We ran r²SCAN+rVV10 on the band of the symmetric Hf-F stretch of F bonded to two Hf (mixed with the Hf-F stretch of F bonded to Hf and Mo; one mode per cell) at the reacting site after the step MoF6 → MoF5* + F* on bare m-HfO₂(1̄11) (cell area 1.3 nm²) (remark: such values missed their lab check in r2SCAN+rVV10; other bonds also changed, which the equation doesn't show; the product may have lower forms; less sure, as it couples to atoms that were held) and found that its harmonic frequency is 438 cm^-1.
When Ta on W's site next to a vacancy of S in 2H-WS2 [P63/mmc] (2H polytype, at the measured lattice, charge -1, atom: Ta with 5 S at 2.41 to 2.44 Å and 2 W at 3.04 Å, part of the defect) is calculated with HSE06 ΔSCF on r²SCAN geometries (remark: such values missed their lab check, which had only other elements; the frozen core may make Ta's shifts 10 to 20% too large), the Ta 4f core-level binding energy shift relative to substitutional Ta on the W site in charge state -1 is 0.08 eV.